Compound & Symmetry & Theory & ΔH$_{f}$ [eV/atom] & observed \\
\hline
Rb2CO3 & P21/c & LAK & -1.9 & formation enthalpy = -269.6 kcal/mol (298 K) \\
tetragonal FeTe & P4/nmm & vdW-DF3-opt2 & 0.0 & - \\